[HSE06 on r2SCAN geometries] In-Ga-Zn oxide (amorphous, 5:1:3 metal atomic ratio), 8 Ga atoms, defect-free, quenched sample 3 (remark: such values missed their lab check; a learned potential made the glass): average magnitude of the ⁷¹Ga quadrupole coupling constant C_Q over all Ga atoms = 14.9 MHz, mean absolute ⁷¹Ga quadrupolar coupling constant C_Q over the 4 sites coordinated by 4 O atoms = 12.7 MHz, mean absolute ⁷¹Ga quadrupolar coupling constant C_Q over the 4 sites coordinated by 5 O atoms = 17.1 MHz
[r2SCAN-D4//ωB97X-D3(BJ)] gas-phase dissociative electron attachment e⁻ + MoEtCl3 → MoEtCl2 + Cl⁻ (remark: not checked against measurements): E_th (thermochemical, 0 K) = 0.39 eV